First-principles data

Task: estimate the HISS result for Ti4CoGe3(101) (I4/mcm) (6.6 Å thick).
Answer: workfunction 3.80 eV

Task: estimate the optB88-vdW result for a (11-20)-oriented film of HfZrBiSb (approximately 10 Å thick, with Pb on the outermost Bi sites).
Answer: workfunction 3.87 eV

Task: estimate the TASK result for the (100) surface of MoCoP (Pnma) (11.5 Å film).
Answer: workfunction 4.70 eV

Q: What does HSE06 hybrid DFT give for NbIr(001) (Pmma) (14.5 Å thick)?
A: The workfunction is 4.42 eV.

Task: estimate the r2SCAN meta-GGA result for a (11-20)-oriented film of ScInAl (approximately 14 Å thick, with Mg on the outermost Al sites).
Answer: workfunction 4.17 eV

Task: estimate the r2SCAN meta-GGA result for CrB-type ZrSi(100) (9.3 Å thick).
Answer: workfunction 3.98 eV

Task: estimate the r²SCAN+D3(BJ)-ATM result for a neutral Te vacancy (next to 1 Hf and 2 Nb) in a sheet of Hf2NbTe6 (27-atom cell) (remark: doubtful: the result may have an error that comes from the set-up or the analysis).
Answer: workfunction 4.73 eV

Task: estimate the r2SCAN meta-GGA result for the (110) surface of SrMgLaIn (F-43m) (8.4 Å film).
Answer: workfunction 3.30 eV